Computed values

monoclinic Ag<sub>2</sub>In<sub>2</sub>Te<sub>3</sub>Se [Pc, #7] by PBEsol => volume per atom 32 Å^3/atom
tetragonal CaRhGa<sub>3</sub> [I4mm, #107] by PET-OMat-S (machine-learned potential) => volume per atom 20 Å^3/atom
rhombohedral Y<sub>4</sub>Zn<sub>3</sub>Al [R-3m, #166] by PET-MAD-S 1.6 (machine-learned potential) => volume per atom 23 Å^3/atom
hexagonal KYO<sub>2</sub> [P6<sub>3</sub>/mmc, #194] by PBEsol => volume per atom 16 Å^3/atom
monoclinic Hf<sub>6</sub>C<sub>5</sub>O [C2/m, #12] by SevenNet-0 (machine-learned potential) => volume per atom 12 Å^3/atom
triclinic Sr<sub>2</sub>Pb<sub>4</sub>O<sub>4</sub>BrCl<sub>3</sub> [P1, #1] by LDA => volume per atom 23 Å^3/atom
orthorhombic WVO<sub>4</sub> [Pmn2<sub>1</sub>, #31] by PBEsol (remark: doubtful) => volume per atom 10 Å^3/atom
ullmannite-type IrBiSe by r2SCAN+D3(BJ)-ATM => volume per atom 21 Å^3/atom
tetragonal MnCo<sub>4</sub> [I4/m, #87] by MEAM (force field) => volume per atom 11 Å^3/atom
tetragonal MgGa<sub>2</sub>SiAs<sub>4</sub> [I-42m, #121] by r2SCAN => volume per atom 23 Å^3/atom
monoclinic Sc<sub>6</sub>GeTe<sub>5</sub> [C2/m, #12] by r2SCAN => volume per atom 25 Å^3/atom
MgCoSn [P4/nmm] by r2SCAN (remark: doubtful) => volume per atom 18 Å^3/atom